DFT results

When the F<sub>i</sub>–Ti<sub>Zr</sub> center in m-zirconium oxide (in the q = -1 charge state) is calculated with r2SCAN meta-GGA (remark: such values missed their lab check), the initial-state O 1s binding-energy shift from the perfect crystal (one atom 1.3 Å from the defect's centre) is -0.24 eV, the initial-state O 1s binding-energy shift from the perfect crystal (one atom 2.0 Å from the defect's centre) is -0.09 eV, the initial-state O 1s binding-energy shift from the perfect crystal (one atom 2.1 Å from the defect's centre) is -0.42 eV, the initial-state O 1s binding-energy shift from the perfect crystal (one atom 2.2 Å from the defect's centre) is 0.13 eV, the initial-state O 1s binding-energy shift from the perfect crystal (one atom 2.8 Å from the defect's centre) is -0.29 eV and the initial-state O 1s binding-energy shift from the perfect crystal (one atom 3.0 Å from the defect's centre) is 0.17 eV.
When W on Hf's site next to Y on Hf's site in HfZrO4 (Pc) (polar orthorhombic phase, Hf and Zr in alternate (001) planes, charge +1) is calculated with r2SCAN meta-GGA (remark: such values missed their lab check), the initial-state O 1s binding-energy shift from the perfect crystal (one atom 3.9 Å from the defect's centre, the higher in value of 2 sorts there) is 0.42 eV and the initial-state O 1s binding-energy shift from the perfect crystal (one atom 4.0 Å from the defect's centre) is -0.06 eV.
We ran r2SCAN meta-GGA on Hf on Si's site next to interstitial K in α-quartz SiO2 (P3221) (charge +1) (remark: such values missed their lab check) and found that its initial-state O 1s binding-energy shift from the perfect crystal (one atom 1.0 Å from the defect's centre) is 0.64 eV, its initial-state Si 2p binding-energy shift from the perfect crystal (one atom 2.4 Å from the defect's centre) is 0.62 eV, its initial-state O 1s binding-energy shift from the perfect crystal (one atom 2.7 Å from the defect's centre) is 0.35 eV, its initial-state O 1s binding-energy shift from the perfect crystal (one atom 2.9 Å from the defect's centre) is 1.06 eV, its initial-state O 1s binding-energy shift from the perfect crystal (one atom 3.0 Å from the defect's centre) is 0.99 eV and its initial-state O 1s binding-energy shift from the perfect crystal (mean over 2 atoms 3.1 Å from the defect's centre) is 1.12 eV.
When the H<sub>i</sub>–La<sub>Al</sub> center in α-aluminium oxide (R-3c, #167) (in the q = +1 charge state) is calculated with r2SCAN meta-GGA (remark: such values missed their lab check), the initial-state O 1s binding-energy shift from the perfect crystal (one atom 1.0 Å from the defect's centre) is 2.09 eV, the initial-state O 1s binding-energy shift from the perfect crystal (one atom 2.0 Å from the defect's centre) is 0.09 eV, the initial-state O 1s binding-energy shift from the perfect crystal (one atom 2.3 Å from the defect's centre) is 0.07 eV, the initial-state O 1s binding-energy shift from the perfect crystal (one atom 2.4 Å from the defect's centre) is 0.12 eV, the initial-state O 1s binding-energy shift from the perfect crystal (one atom 2.7 Å from the defect's centre) is 0.40 eV and the initial-state O 1s binding-energy shift from the perfect crystal (one atom 2.8 Å from the defect's centre, the lower in value of 2 sorts there) is 0.02 eV.
When the Li<sub>Ga</sub>–In<sub>Ga</sub> center in β-gallia (q = -2, 6-fold coordinated Ga site, host Ga–O bond lengths 1.94–2.07 Å) is calculated with r2SCAN meta-GGA (remark: such values missed their lab check), the initial-state O 1s binding-energy shift from the perfect crystal (one atom 3.2 Å from the defect's centre) is -1.63 eV, the initial-state O 1s binding-energy shift from the perfect crystal (one atom 3.3 Å from the defect's centre) is -1.69 eV and the initial-state O 1s binding-energy shift from the perfect crystal (mean over 2 atoms 3.4 Å from the defect's centre) is -0.77 eV.
When the Li<sub>i</sub>–Sn<sub>Hf</sub> center in monoclinic hafnium dioxide (P2<sub>1</sub>/c, #14) (in the q = -1 charge state) is calculated with r2SCAN meta-GGA (remark: such values missed their lab check), the initial-state O 1s binding-energy shift from the perfect crystal (one atom 1.9 Å from the defect's centre, the lower in value of 2 sorts there) is -0.61 eV, the initial-state O 1s binding-energy shift from the perfect crystal (one atom 1.9 Å from the defect's centre, the higher in value of 2 sorts there) is -0.54 eV, the initial-state O 1s binding-energy shift from the perfect crystal (one atom 2.2 Å from the defect's centre) is -0.61 eV, the initial-state O 1s binding-energy shift from the perfect crystal (one atom 2.4 Å from the defect's centre) is -0.51 eV, the initial-state O 1s binding-energy shift from the perfect crystal (one atom 2.6 Å from the defect's centre) is -0.11 eV and the initial-state O 1s binding-energy shift from the perfect crystal (one atom 2.8 Å from the defect's centre) is -0.41 eV.